First-principles data

MACE-MPA-0 (machine-learned potential) run on SnFe3 (P6_3/mmc), Ge incorporated on the Sn sublattice (GeSn), site fraction 1/6 finished: substitutional energy = -0.36 eV
PET-MAD-S 1.6 (machine-learned potential) run on In2PSb (R3m), Cd incorporated on the In sublattice (CdIn) (next to 1 P and 3 Sb), site fraction 1/14 finished: substitutional energy = 0.49 eV